Computed values

Ba2CuMgCr2F14 (C2/c)
functional: r2SCAN+U
hole mass (along b): 46 m_e
hole mass (along a): 49 m_e

Li3CoH6 (C2/m)
functional: r2SCAN meta-GGA
hole mass (at 11° from the normal to the ab plane): 21 m_e
hole mass (along b): 32 m_e
hole mass (at 11° from a): 32 m_e

triclinic C₈H₉NO₅S (P-1, triclinic)
functional: r2SCAN+rVV10
hole mass (at 14° from the normal to the ac plane): 1.9 m_e
hole mass (at 27° from a): 9.1 m_e
hole mass (at 15° from c): 13 m_e

CuTiPS5 (P-1)
functional: r2SCAN+rVV10
hole mass (along a): 0.84 m_e
hole mass (at 18° from b): 41 m_e

tetragonal La₄Si₂O₇S₃ (I4₁/amd, tetragonal)
functional: r2SCAN meta-GGA
hole mass (in the ab plane): 44 m_e
hole mass (along c): 15 m_e

tetragonal Al₂CTe (I-42d, tetragonal)
functional: r2SCAN meta-GGA
hole mass (in the ab plane): 0.84 m_e
hole mass (along c): 0.65 m_e

monoclinic SmO(OH) (P2₁/m, monoclinic)
functional: r2SCAN meta-GGA
hole mass (along a): 1.4 m_e
hole mass (along b): 1.6 m_e
hole mass (normal to the ab plane): 6.1 m_e

Ra2PrNbO6 (C2/m)
functional: r2SCAN meta-GGA
hole mass (at 3° from the normal to the bc plane): 3.5 m_e
hole mass (at 3° from c): 4.0 m_e
hole mass (along b): 4.1 m_e